Formula, Symmetry, Functional, Formation energy [eV/atom]
YLu3S8, P1, MACE-MPA-0 (machine-learned potential), -1.7